Computed values

Na11Sb3S16 (P1), element: Na, temperature: 600, vacancies: 2 by PET-MAD, by classical dynamics => log10 of Na's tracer diffusion coefficient (or its upper limit) at 600 K with 2% of its sites empty, in dynamics under a universal potential -5.18 cm²/s, log10 of Na's ionic conductivity (or its upper limit) at 600 K with 2% of its sites empty, in dynamics under a universal potential -0.17 S/cm, activation energy of Na's diffusion with 2% of its sites empty, in dynamics under a universal potential 0.17 eV
sodium thioantimonate (Na3SbS4) (C2), element: Na, temperature: 600, vacancies: 2 by PET-MAD, by classical dynamics => log10 of Na's tracer diffusion coefficient (or its upper limit) at 600 K with 2% of its sites empty, in dynamics under a universal potential -5.37 cm²/s, log10 of Na's ionic conductivity (or its upper limit) at 600 K with 2% of its sites empty, in dynamics under a universal potential -0.34 S/cm, activation energy of Na's diffusion with 2% of its sites empty, in dynamics under a universal potential 0.24 eV